Crystal  Space group  Case  Functional  Remark  Result
[Zr(H₃SiO₄)(OH)₄(H₂O)]⁻ dissolved in water  -  distorted octahedral, singlet, ligand bound by 1 O, protonated at O ×3; ligand, in any protonation state: silicate  B3LYP-D4/C-PCM with no outer waters  -  bond distance d(O–H) for the H with the most positive atomic charge 0.971 Å; zero-point energy 317.4 kJ mol⁻¹; coordination number of Zr 6
bare β-Si3N4(0001)  -  etch step HF(g) → F (on 1 Si) + H (on 1 N) (HF splitting its H-F bond, starting over Si and N), 1.50 nm² cell  ωB97M-V//r2SCAN+rVV10  not checked against measurements; the surface is metastable, as it has a lower form  ΔE from the separated reactants to the product -3.73 eV; reaction energy of the same dissociation from separated reactants to the lowest-energy product found (bonding may differ from the equation) -4.21 eV
Pt2 Si1  I4/mmm  Pt excess of 0.2 at.%  r2SCAN + dilute-defect thermodynamics  this method missed its lab check on diffusion in compounds; a lower path may exist  effective activation energy of Si vacancy diffusion along the c axis at 300 °C (formation + migration) 3.95 eV; Q_eff ∥ c (300 °C, Pt antisite-vacancy pair, formation + migration) 3.95 eV; Q_eff ∥ c (300 °C, Si antisite-vacancy pair, formation + migration) 7.08 eV; Q_eff for c-axis diffusion via divacancies at 300 °C, E_f + Em 3.13 eV; effective activation energy of Si interstitial diffusion along the c axis at 300 °C (formation + migration) 5.77 eV
amorphous In-Ga mixed oxide with a molar In-to-Ga ratio of 1:5  -  O atom (bonded to 2 In and 2 Ga; 2.83 Å from the defect) at an O vacancy (charge 0; the missing O was bonded to 1 In and 2 Ga; nearest metals In at 1.5 Å, Ga at 1.8 Å, Ga at 2.5 Å, Ga at 3.4 Å and Ga at 3.7 Å)  HSE06 on r2SCAN geometries  such values missed their lab check; a learned potential made the glass  C_Q(¹⁷O) -2.88 MHz
amorphous In-Zn mixed oxide with a molar In-to-Zn ratio of 1:2  -  In atom (bonded to 6 O; 2.98 Å from the defect) at interstitial H (charge -1; as a hydroxyl; nearest metals Zn at 2.4 Å, In at 2.4 Å, In at 2.8 Å, Zn at 3.0 Å and In at 3.0 Å)  HSE06 on r2SCAN geometries  such values missed their lab check, which had only other elements; a learned potential made the glass; it may ionize in a larger cell; metals trap two of the electrons, and in HSE06 such forms are almost never as stable as charge +1  ¹¹⁵In NQCC (C_Q) 286 MHz
rutile TiO₂  -  H-H pair (Hᵢ–Hᵢ), charge 0, spin 1, about C1 symmetry, nucleus: O with 3 Ti at 1.87 to 2.03 Å, 5.85 Å from the atom with the most spin  r2SCAN on HSE06 geometries  -  spin density integrated over the atom's Voronoi cell 0.010 electrons
SiO₂/Si(001) stack (structure 3)  -  O atom (bonded to 2 Si at 1.63 to 1.65 Å with an angle of 135°; 2.7 Å from the defect's centre; 1.2 Å into the amorphous SiO2 from the interface) at a Si dangling bond (backed by three Si, a centre of the Pb family) with N in place of the Si (charge 0; 1.1 Å into the Si from the interface) in a stack  r2SCAN ΔSCF on HSE06 geometries  atoms' shifts narrowly missed their lab check; one small model of the interface  O 1s chemical shift relative to the same atom in the absence of the defect 0.20 eV
amorphous In-Zn mixed oxide with a molar In-to-Zn ratio of 1:5  -  O atom (neighbours Zn at 1.89 Å (which has 3 O), Zn at 1.91 Å (4 O), In at 2.03 Å (4 O); 3.22 Å from the defect) at an O vacancy (charge +1; the missing O was bonded to 1 In and 3 Zn; nearest metals Zn at 1.3 Å, Zn at 1.7 Å, Zn at 2.3 Å, In at 2.6 Å and Zn at 3.3 Å)  LAK on r2SCAN geometries  not checked against measurements; a learned potential made the glass; it may ionize in a larger cell; this form is never the stable one in HSE06  oxygen-17 isotropic hyperfine coupling (HFC) -22.1 MHz; ¹⁷O HFC tensor principal value of least magnitude -14.6 MHz; intermediate-magnitude principal value of the ¹⁷O hyperfine tensor -15.1 MHz; largest-magnitude principal component of the oxygen-17 hyperfine interaction -36.6 MHz
4-layer stack of BN in Ab Ca Ab Bc stacking  -  atomic planes listed from the bottom, A/B/C for anions and a/b/c for cations  DFT (LDA)  not checked against measurements  atom-averaged electrostatic potential of layer 2 minus that of layer 1 (counting from the bottom) -126.2 mV; atom-averaged electrostatic potential of layer 3 minus that of layer 2 (counting from the bottom) 142.4 mV; atom-averaged electrostatic potential of layer 4 minus that of layer 3 (counting from the bottom) 131.1 mV
vacuum-separated Hf₀.₅Zr₀.₅O₂ (111) slab containing 5 cation layers and constructed from the monoclinic structure (space group P21/c)  -  alternating Hf/Zr layers, coverage of 1 NH₃ per 49 Å² surface cell on each side  r2SCAN+rVV10  not checked against measurements  average surface M–O_4c bond length 2.21 Å; average Bader charge of surface O_4c -1.35 e
one Cl atom replacing one O atom in a-InGaZnO₄  -  relative to half a molecule each of Cl₂ and O₂, electron chemical potential at the CBM, O site with original nearest neighbours Ga at 1.83, 1.85 Å and Zn at 1.96 Å  DFT-r2SCAN  a learned potential made the glass; not checked against measurements; one site in one model  defect formation energy E^f[X^q] for q = +1 1.61 eV
polar orthorhombic (space group No. 29) Hf₀.₅Zr₀.₅O₂ co-substituted with La (12.5% of cation sites) and Ti (6.25% of cation sites) plus compensating O-site vacancies (3.12% of O sites)  -  fully relaxed, single Hf₁₃Zr₁₃La₄Ti₂O₆₂ SQS  DFT (LDA)  not checked against measurements  cell length a 5.196 Å; lattice constant b 5.086 Å; lattice constant c 5.093 Å
Si  -  Cl-Te pair (Clᵢ–Te_Si), net charge +1 e  DFT-r2SCAN  such values missed their lab check; one k-point can split like atoms by about 0.3 eV; the frozen core may make Si's shifts 10 to 20% too large  initial-state Si 2p core-level binding-energy shift relative to the perfect crystal, averaged over 2 atoms 2.6 Å from the defect center 0.70 eV; initial-state Si 2p BE shift vs. pristine bulk (one atom, 2.9 Å from defect center) 0.72 eV; initial-state Si 2p BE shift vs. pristine bulk (one atom, 3.2 Å from defect center) 0.68 eV; initial-state Si 2p core-level binding-energy shift relative to the perfect crystal, averaged over 2 atoms 3.7 Å from the defect center 0.41 eV; initial-state Si 2p BE shift vs. pristine bulk (one atom, 3.9 Å from defect center) 0.29 eV; initial-state Si 2p BE shift vs. pristine bulk (one atom, 4.0 Å from defect center) 0.30 eV
slab model of the orthorhombic Pca21 ZrO₂ (100) surface (free-standing, 6 cation layers)  -  polar along c, each face carrying 2 × 2 F in place of 2 O per 26 Å²  HSE06 on r2SCAN+rVV10 geometries  not checked against measurements  surface energy σ (mean of both faces, relative to the crystal and free HF and H2O at 0 K) -1.10 J/m^2; total energy referenced to the monoclinic (P21/c) bulk crystal and isolated HF and H₂O at T = 0 K -233.2 meV per cation; parent bulk phase energy with the monoclinic (P21/c) bulk set to zero 62.7 meV per cation; ΔE per O → 2 F exchange vs. the bare slab (HF in, H₂O out, negative if favorable) -1.991 eV; size of the vacuum-level shift from one face to the other 0.00 eV; change in ionization potential relative to the bare film (from the bulk VBM, averaged over both surfaces) 1.70 eV
a-In–Ga–Zn–O with cation ratio In:Ga:Zn = 3:1:2  -  O atom (neighbours In at 2.09 Å (which has 5 O), In at 2.15 Å (7 O), Zn at 2.17 Å (5 O), In at 2.18 Å (5 O)), pristine, quenched model 7  r2SCAN ΔSCF  not checked against measurements; a learned potential made the glass  ΔBE(O 1s) relative to the O mean in the defect-free film -0.01 eV
O4 Si1 Zr1  I4₁/amd  H interstitial migration, path: the lowest for long-range travel along one line, charge +1  DFT-r2SCAN  not checked against measurements  migration energy barrier 0.37 eV; pressure derivative of the migration barrier, dE_m/dP -0.2 Å^3; rate of change of the diffusion barrier with equibiaxial tensile strain in the (001) plane 16 meV/%; min. dE_m/dε over orientations (uniaxial stress ∥ [100], tensile ε > 0) 7 meV/%; upper limit over orientations of the slope of hopping barrier versus tensile strain, uniaxial loading along [100] 8 meV/%
the gas-phase reaction MoOF4 + Si(NH2)(OSiH3)3 → Mo(NHSi(OSiH3)3)(OH)F4  -  second reactant: a molecular model of an amino group on oxide; surface modeled: silicon oxynitride  ωB97M-V//ωB97X-D3(BJ)  -  transmission coefficient κ (Eckart tunneling, highest TS, 100 °C) 3.7; transmission coefficient κ (Eckart tunneling, highest TS, 200 °C) 2.1; transmission coefficient κ (Eckart tunneling, highest TS, 300 °C) 1.6; transmission coefficient κ (Eckart tunneling, highest TS, 400 °C) 1.4
vacant O site near the interface of orthorhombic-phase Hf₀.₅Zr₀.₅O₂(100) on amorphous SiO₂  -  in orthorhombic Hf₀.₅Zr₀.₅O₂, 1.8 Å from interface 2, at a mixed 1Hf/2Zr coordinated site  HISS  one site in one model; shallow levels aren't counted  most stable charge state for EF at the valence band maximum of orthorhombic Hf₀.₅Zr₀.₅O₂ 2 e; favored charge state at EF = EC of orthorhombic Hf₀.₅Zr₀.₅O₂ -2 e
unfunctionalized TiN(100)  -  ordered monolayer of the alkyne C10H18 (R-C≡CH → RCC* + ½ H2, R = octyl)  r2SCAN+rVV10 on rev-vdW-DF2 geometries  this kind of calculation missed its lab check  SAM packing density with the lowest energy per adsorbate (3.2 vs 3.74 vs 4.48) 3.74 molecules/nm²
formation of Ir(acac)* and CH₃C(O)CC(CH₃)O* from the adsorbed acetylacetonato complex Ir(CH₃C(O)CC(CH₃)O)(acac) on Ir(111)  -  acac: acetylacetonate  harmonic transition-state theory on optB88-vdW//rev-vdW-DF2  the same calculation in rev-vdW-DF2 missed its lab check on barriers  200 °C forward rate constant, log10(k/s⁻¹) 4.7; 300 °C forward rate constant, log10(k/s⁻¹) 6.5; 400 °C forward rate constant, log10(k/s⁻¹) 7.7; common logarithm of the rate constant of the back reaction in s⁻¹ per site, at 300 °C and unit coverages 6.7
the reaction CH2NH2* → CHNH2* + H* on Mo/N-terminated β-Mo2N(001)  -  -  rev-vdW-DF2  -  length of the breaking C-H bond in the transition state 1.67 Å; transition-state imaginary-mode wavenumber with immobile slab atoms, sign dropped 792 cm-1; q_ads(TS), net Bader charge -0.68 e; zero-point vibrational energy correction to the forward reaction barrier -0.15 eV
gaseous MoEt⁻  -  quintet, anion of: ethylmolybdenum  ωB97M-V//ωB97X-D3(BJ)  -  relative electronic energy of the septet state (quintet = 0) 0.42 eV
reaction CCHCHCHCC* + O* → CCHCCHCC* + OH* on the Ru(101̄5) surface  -  -  r2SCAN+rVV10//rev-vdW-DF2  the same calculation in rev-vdW-DF2 missed its lab check; the barrier may be too low, as DFT didn't follow the whole path; the barrier may be far too high, as the path may not begin at the reactant's lowest pose  Ea relative to separately adsorbed reactants 2.44 eV
clean Cu(111)  -  surface Cu atom (bonded to 9 Cu, and to As of the adsorbate; 0.1 Å above the adsorbate-free surface's top heavy atom) beside intact adsorbed AsH3, surface concentration Γ = 1.14 nm⁻²  r2SCAN+rVV10  -  shortest Cu-Cu bond distance 2.54 Å; maximum Cu–Cu bond length 2.55 Å; Cu–As(ads) bond length 2.36 Å